Simulation summary

At the GFN1-xTB (tight binding) level, zinc-blende GeC shows a modulus of rigidity (Hill average) of 108.5 GPa, a Young's modulus (Voigt–Reuss–Hill average) of 265.1 GPa, a single-crystal elastic constant C11 of 265.9 GPa, a single-crystal elastic constant C12 of 105.3 GPa and a single-crystal elastic constant C44 of 132.7 GPa.
According to SevenNet-l3i5 (machine-learned potential), KBiNb2O6 (P4/mmm) has a modulus of rigidity (Hill average) of 37.17 GPa, a Young's modulus (Voigt–Reuss–Hill average) of 103.3 GPa, a single-crystal elastic constant C11 of 277.3 GPa, a single-crystal elastic constant C12 of 101.3 GPa, a single-crystal elastic constant C13 of 83.85 GPa and a single-crystal elastic constant C33 of 303.2 GPa.
According to PET-OMat-S (machine-learned potential), GeSi$_3$C$_3$Sn (No. 156) has a modulus of rigidity (Hill average) of 78.86 GPa, a Young's modulus (Voigt–Reuss–Hill average) of 196.6 GPa, a single-crystal elastic constant C11 of 216.4 GPa, a single-crystal elastic constant C12 of 68.05 GPa, a single-crystal elastic constant C13 of 77.59 GPa and a single-crystal elastic constant C33 of 298.0 GPa.
At the r²SCAN level, SiGe (I-4m2) shows a modulus of rigidity (Hill average) of 62.77 GPa, a Young's modulus (Voigt–Reuss–Hill average) of 151.5 GPa, a single-crystal elastic constant C11 of 179.2 GPa, a single-crystal elastic constant C12 of 25.85 GPa and a single-crystal elastic constant C13 of 54.23 GPa.
At the GFN1-xTB (tight binding) level, Bi$_6$TeSe$_5$ (No. 156) shows a modulus of rigidity (Hill average) of 19.12 GPa, a Young's modulus (Voigt–Reuss–Hill average) of 51.80 GPa, a single-crystal elastic constant C11 of 91.38 GPa, a single-crystal elastic constant C12 of 46.76 GPa, a single-crystal elastic constant C13 of 49.13 GPa and a single-crystal elastic constant C33 of 67.72 GPa.
According to r²SCAN, double perovskite LiSr$_2$ReO$_6$ (No. 225) has a modulus of rigidity (Hill average) of 60.29 GPa, a Young's modulus (Voigt–Reuss–Hill average) of 151.8 GPa, a single-crystal elastic constant C11 of 163.7 GPa, a single-crystal elastic constant C12 of 75.83 GPa and a single-crystal elastic constant C44 of 74.51 GPa.
According to SevenNet-l3i5 (machine-learned potential), AlNbO$_4$ (No. 65) has a modulus of rigidity (Hill average) of 103.3 GPa, a Young's modulus (Voigt–Reuss–Hill average) of 265.1 GPa, a ν$_H$ of 0.282, a longitudinal sound speed in the polycrystalline material of 8.457 km/s, an aggregate shear-wave velocity V$_S$ of 4.656 km/s and a θ$_D$ from the mean sound velocity of 701.6 K.
At the GGA-PBEsol level, ordered MgS$_{0.5}$Se$_{0.5}$ (No. 166) shows a modulus of rigidity (Hill average) of 49.08 GPa, a Young's modulus (Voigt–Reuss–Hill average) of 119.9 GPa, a single-crystal elastic constant C11 of 136.7 GPa, a single-crystal elastic constant C12 of 39.12 GPa and a single-crystal elastic constant C13 of 39.43 GPa.